First-principles data

compound, symmetry, case, theory, remark, result
β-Mg2P2O7, No. 12, "C atom occupying an O lattice site (CO), site 2c at 0 0 0.5", r2SCAN with HSE06 band edges, -, unpaired electrons (charge +2) 0.00; unpaired electrons (charge +1) 1; unpaired electrons (charge 0) 0.00; unpaired electrons (charge -1) 1; unpaired electrons (charge -2) 0.00
pyrochlore Y2Ge2O7, No. 227, Y-on-Ge antisite (YGe), r2SCAN with HSE06 band edges, further charges may be stable, unpaired electrons (charge 0) 1; unpaired electrons (charge -1) 0.00